{"compound": "cubic magnesium peroxide", "system": "Li_Mg center, 1 in 16", "method": "DFT-r2SCAN", "total spin moment per cell [μ_B]": 1, "largest atomic spin magnetic moment [μ_B]": 0.070}